DFT results

Cs2KIn3F12 [R-3m, No. 166] / r2SCAN shifted to the HSE06 gap / refractive index at 589 nm (across c): 1.44 / refractive index at 589 nm (along c): 1.46
CdGaPS [R3m] / r2SCAN shifted to the HSE06 gap / refractive index at 589 nm (across c): 3.00 / refractive index at 589 nm (along c): 2.89
CsRb2Sn2F7 [C2/m, No. 12] / r2SCAN shifted to the HSE06 gap / refractive index at 589 nm (along a): 1.60 / refractive index at 589 nm (along b): 1.64 / refractive index at 589 nm (perpendicular to the ab plane): 1.65
barium nickel fluoride [Cmc21, No. 36] / r2SCAN+U shifted to the HSE06 gap / refractive index at 589 nm (along a): 1.57 / refractive index at 589 nm (along b): 1.55 / refractive index at 589 nm (along c): 1.57
Cs2BeBr4 [Pnma, No. 62] / r2SCAN+rVV10 shifted to the HSE06 gap / refractive index at 589 nm (along a): 1.76 / refractive index at 589 nm (along b): 1.76 / refractive index at 589 nm (along c): 1.75
Tl2InVCl6 [P-1] / r2SCAN+U+rVV10 shifted to the HSE06 gap / refractive index at 589 nm (at 46° from c): 2.19 / refractive index at 589 nm (at 11° from a): 2.40 / refractive index at 589 nm (at 50° from b): 2.70
SrEuF4 [P4/mmm, No. 123] / r2SCAN shifted to the HSE06 gap / refractive index at 589 nm (across c): 1.57 / refractive index at 589 nm (along c): 1.55
BaSb [P-6m2] / r2SCAN+rVV10 shifted to the HSE06 gap / refractive index at 589 nm (across c): 3.08 / refractive index at 589 nm (along c): 3.35
BaFe2(P2O7)2 [C2/c, No. 15] / r2SCAN+U shifted to the HSE06 gap / refractive index at 589 nm (at 47° from a): 1.76 / refractive index at 589 nm (along b): 1.77 / refractive index at 589 nm (at 34° from c): 1.79
NiSc2TiO6 [R3, No. 146] / r2SCAN+U shifted to the HSE06 gap / refractive index at 589 nm (across c): 2.21 / refractive index at 589 nm (along c): 2.15
Na2PrHoSe4 [P2/m, No. 10] / r2SCAN+rVV10 shifted to the HSE06 gap / refractive index at 589 nm (perpendicular to the ab plane): 2.44 / refractive index at 589 nm (along b): 2.62 / refractive index at 589 nm (along a): 2.63
TlSrMnCl5 [C2/c, No. 15] / r2SCAN+U+rVV10 shifted to the HSE06 gap / refractive index at 589 nm (at 9° from c): 1.74 / refractive index at 589 nm (nearly perpendicular to the bc plane): 1.76 / refractive index at 589 nm (along b): 1.78
RbCuF3 [P4/mbm] / r2SCAN shifted to the HSE06 gap / refractive index at 589 nm (across c): 1.63 / refractive index at 589 nm (along c): 1.67
BaMg2F8 [C2/m] / r2SCAN shifted to the HSE06 gap / refractive index at 589 nm (at 36° from a): 1.44 / refractive index at 589 nm (along b): 1.49 / refractive index at 589 nm (at 35° from c): 1.65
ZnCN3H6I3 [P1] / r2SCAN+rVV10 shifted to the HSE06 gap / refractive index at 589 nm (at 37° from a): 1.86 / refractive index at 589 nm (at 20° from b): 1.94 / refractive index at 589 nm (at 44° from c): 1.96
Ba3Y2H2O5 [Imm2, No. 44] / r2SCAN shifted to the HSE06 gap / refractive index at 589 nm (along a): 1.96 / refractive index at 589 nm (along b): 1.94 / refractive index at 589 nm (along c): 1.94
SrInPuCl6 [P-31c] / r2SCAN+rVV10 shifted to the HSE06 gap / refractive index at 589 nm (across c): 1.76 / refractive index at 589 nm (along c): 1.72
CaThN2 [I41/amd, No. 141] / r2SCAN shifted to the HSE06 gap / refractive index at 589 nm (across c): 2.80 / refractive index at 589 nm (along c): 2.75
C20H22CdN8O6 [P-1, No. 2] / r2SCAN+rVV10 shifted to the HSE06 gap / refractive index at 589 nm (at 47° from c): 1.51 / refractive index at 589 nm (at 38° from a): 1.94 / refractive index at 589 nm (at 40° from b): 2.52
NaLiUS3 [P21/m] / r2SCAN shifted to the HSE06 gap / refractive index at 589 nm (at 29° from a): 2.15 / refractive index at 589 nm (at 31° from c): 2.36 / refractive index at 589 nm (along b): 2.52
ZnGa2GeN4 [I-42m] / r2SCAN shifted to the HSE06 gap / refractive index at 589 nm (across c): 2.32 / refractive index at 589 nm (along c): 2.33
aluminum monosulfide [R-3m, No. 166] / r2SCAN+rVV10 shifted to the HSE06 gap / refractive index at 589 nm (across c): 2.49 / refractive index at 589 nm (along c): 2.37
SrErInBr6 [P-31c] / r2SCAN+rVV10 shifted to the HSE06 gap / refractive index at 589 nm (across c): 1.96 / refractive index at 589 nm (along c): 1.94
LiGeCl3 [R3m] / r2SCAN+rVV10 shifted to the HSE06 gap / refractive index at 589 nm (across c): 1.86 / refractive index at 589 nm (along c): 1.83